Computed values

r²SCAN run on PdCuZnAl (P4mm), neutral Al antisite on the Pd site, 32-atom supercell, elemental reference states (remark: doubtful) finished: E_f = 1.54 eV
r²SCAN-L run on Sc4IrAl3 (Pmmm), neutral Ir antisite on the Sc site (next to 4 Al, 4 Ir and 6 Sc), 32-atom supercell, elemental reference states (remark: doubtful: it includes the strain energy of another functional's geometry) finished: E_f = 0.75 eV
MS-PBEl run on ScIn2CrS6 (R3), neutral Li interstitial, 40-atom supercell, elemental reference states (remark: doubtful: it includes the strain energy of another functional's geometry) finished: E_f = -0.94 eV
r²SCAN run on PdNiCuIn2 (P3m1), neutral In antisite on the Pd site, 30-atom supercell, elemental reference states finished: E_f = 0.41 eV
HSE06 run on Ta2Nb9 (C2/m), neutral Nb vacancy (site 4 of 5), 33-atom cell, Nb-rich (remark: doubtful: it includes the strain energy of another functional's geometry) finished: E_f = 3.10 eV
optB88-vdW run on Ta2MoZn (P4/mmm), neutral Zn antisite on the Ta site, 32-atom supercell, elemental reference states (remark: doubtful: it includes the strain energy of another functional's geometry) finished: E_f = 0.89 eV
PBEsol run on Na3Ca2TaO6 (Fddd), neutral Cu interstitial, 24-atom supercell, elemental reference states finished: E_f = 4.92 eV
OFR2 run on BaPd6Sb4 (P-6m2), neutral vacancy on the Sb sublattice (6-fold site), 33-atom supercell, elemental reference states (remark: doubtful: it includes the strain energy of another functional's geometry) finished: E_f = 1.57 eV
r²SCAN run on Hf3Ti2C5 (Immm), neutral vacancy on the C sublattice (site 3 of 3), 30-atom supercell, elemental reference states finished: E_f = 0.65 eV
HSE06+D3(BJ) run on MgSn2ZnO4 (Pm), neutral vacancy on the Zn sublattice, 32-atom supercell, elemental reference states (remark: doubtful: it includes the strain energy of another functional's geometry) finished: E_f = 2.40 eV
PBEsol run on Hf4TaC5 (R-3m), neutral Ta antisite on the Hf site (site 1 of 2), 30-atom supercell, elemental reference states (remark: doubtful) finished: E_f = 0.48 eV
HSE06 run on Ba2MnZn2As2O2 (I4/mmm), neutral Ba antisite on the Mn site, 36-atom supercell, elemental reference states (remark: doubtful: it includes the strain energy of another functional's geometry) finished: E_f = 1.27 eV
PET-OMat-S (machine-learned potential) run on ErPd3S4 (Pm-3n), neutral vacancy on the Er sublattice, 32-atom supercell, elemental reference states finished: E_f = 4.70 eV
r²SCAN run on Ba3TaSn2O9 (P4/mmm), neutral Ba interstitial, 30-atom cell, from the pure elements finished: E_f = 10.87 eV
HSE06 run on RbKLi2Se2 (P4mm), neutral K antisite on the Rb site, 48-atom supercell, elemental reference states (remark: doubtful: it includes the strain energy of another functional's geometry) finished: E_f = -0.10 eV
PET-OMat-S (machine-learned potential) run on Ti3Mo4RuN8 (Cm), neutral N vacancy (site 6 of 8), 32-atom cell, from the pure elements finished: E_f = 0.71 eV
PBEsol run on Ga6P4AsSb (Pm), neutral Sb-on-Ga antisite (site 4 of 6), 24-atom cell, from the pure elements finished: E_f = 2.25 eV
r²SCAN+rVV10 run on Ta2W2Se5Te3 (P1), neutral vacancy on the Se sublattice (site 4 of 5), 24-atom supercell, elemental reference states finished: E_f = 3.11 eV
HSE06 run on MgAgSn (F-43m), neutral Sn antisite on the Ag site, 24-atom supercell, elemental reference states (remark: doubtful: it includes the strain energy of another functional's geometry) finished: E_f = 0.35 eV
OFR2 run on BaAgAuSnSe4 (C2), neutral interstitial Ag, 32-atom supercell, elemental reference states (remark: doubtful: it includes the strain energy of another functional's geometry) finished: E_f = 1.15 eV
HSE06 run on YScAgIn (F-43m), neutral vacancy on the Sc sublattice, 32-atom supercell, elemental reference states (remark: doubtful: it includes the strain energy of another functional's geometry) finished: E_f = 1.95 eV
r²SCAN run on Cu2InAlO4 (Pmma), neutral O vacancy (next to 2 Al, 1 Cu and 1 In), 32-atom cell, from the pure elements finished: E_f = 4.14 eV
r²SCAN run on Ge3C2 (I-4m2), neutral vacancy on the C sublattice (site 1 of 2), Ge-rich environment, 50 atoms per supercell finished: E_f = 3.17 eV
HSE06 run on TaIrRh (P63/mmc), neutral vacancy on the Ir sublattice, 36-atom supercell, elemental reference states (remark: doubtful: it includes the strain energy of another functional's geometry) finished: E_f = 2.69 eV
HSE06 run on Y2NCl3 (Pbcn), neutral Cl vacancy (8-fold site), 24-atom cell, from the pure elements (remark: doubtful: it includes the strain energy of another functional's geometry) finished: E_f = 4.31 eV
SG4 run on Ti4AlAsN2 (P-6m2), neutral N vacancy, 32-atom cell, from the pure elements (remark: doubtful: it includes the strain energy of another functional's geometry) finished: E_f = 4.49 eV
r²SCAN+rVV10 run on Tl2PbHfSe4 (C2/c), neutral Pb antisite on the Tl site, 32-atom supercell, elemental reference states (remark: doubtful: it includes the strain energy of another functional's geometry) finished: E_f = 1.09 eV
r²SCAN run on Mn2Rh9Cu (P4/mmm), neutral vacancy on the Rh sublattice (site 1 of 4), 48-atom supercell, elemental reference states finished: E_f = 1.67 eV
PET-OMat-S (machine-learned potential) run on MnCo3Ga2 (P-3m1), neutral vacancy on the Ga sublattice (site 3 of 3), 36-atom supercell, elemental reference states finished: E_f = 2.90 eV
PET-OMAD-S (machine-learned potential) run on Ag5Al3 (Cm), neutral H interstitial, 32-atom cell, Ag-rich finished: E_f = 0.63 eV
rSCAN run on Na2LiRhH6 (Fm-3m), neutral vacancy on the Na sublattice, 40-atom supercell, elemental reference states (remark: doubtful: it includes the strain energy of another functional's geometry) finished: E_f = 4.06 eV
MACE-MPA-0 (machine-learned potential) run on Bi4SeS2 (R-3m), neutral vacancy on the Se sublattice, 28-atom supercell, elemental reference states (remark: doubtful: it includes the strain energy of another functional's geometry) finished: E_f = 2.06 eV